{"compound": "Na2MgHg3Tl3", "space_group": "P63/mcm", "method": "r²SCAN", "E_f [eV/atom]": -0.13}
{"compound": "La2NiO4", "space_group": "I4/mmm", "method": "r2SCAN+rVV10", "E_f [eV/atom]": -3.03}
{"compound": "Co2RhS4", "space_group": "Imma", "method": "r²SCAN", "E_f [eV/atom]": -0.57}
{"compound": "monoclinic Zr9O", "space_group": "C2/m", "method": "r²SCAN", "E_f [eV/atom]": -0.58}
{"compound": "tetragonal KNa2BrF2", "space_group": "P4/mmm", "method": "r²SCAN", "E_f [eV/atom]": -2.59}
{"compound": "monoclinic Fe2TiCl6", "space_group": "C2/m", "method": "r2SCAN+U+rVV10", "E_f [eV/atom]": -1.44}
{"compound": "tetragonal ErIrGe3", "space_group": "I4mm", "method": "PBE", "E_f [eV/atom]": -0.53}
{"compound": "tetragonal K2MnCrSe4", "space_group": "I-4", "method": "PBE", "E_f [eV/atom]": -0.71}